Calculated properties

Within rev-vdW-DF2, LaYS2 in P4/mmm, no. 123 is found to have a density of states within about 0.2 eV of the Fermi level of 0.551 states/eV per atom and a mean Fermi velocity of 6.699 10⁵ m/s. Within r2SCAN, ordered Zn0.5Cd0.5Ga2O4 in C2/m, no. 12 ([001]–[010] shear strain: +1.2%) is found to have a lowest optical phonon at the zone centre (negative if imaginary) of 77.84 cm⁻¹, a mean electronic relative permittivity of 4.161 and a long-wavelength refractive index (mean over directions) of 2.040.